Computed values

Task: estimate the RPBE result for ordered LiTa0.5Nb0.5O3 (R3).
Answer: enthalpy of formation -2.57 eV per atom

Q: What does PET-OMat-S+D3(BJ) (machine-learned potential) give for NbCl2Br2 (Cm)?
A: The enthalpy of formation is -1.34 eV per atom.

Q: What does PET-OMAD-S (machine-learned potential) give for MgCdAsCl (P-6m2)?
A: The enthalpy of formation is -0.66 eV per atom.

Task: estimate the DFT-PBEsol result for CaTlScN2 (R3m).
Answer: enthalpy of formation -0.92 eV per atom